Calculated properties

When a surface O atom (bonded to H and 2 Hf; donating an H bond to O; level with the adsorbate-free surface's top heavy atom) beside reacted iPrOH (split into C3H7O (on Hf) and H (on O)) on clean monoclinic HfO2(001) surface (areal coverage of 0.95 per square nanometer) is calculated with PBEsol ΔSCF on r2SCAN+rVV10 geometries (remark: its lab check passed, but had no case like this; the surface is metastable, as it has a lower form; other products may be lower), the binding energy Eb of the oxygen 1s level with respect to the vacuum level of the surface without adsorbates (calibrated to one measured line) is 537.31 eV and the EB(O 1s) − EB(substrate O 1s) is 1.12 eV.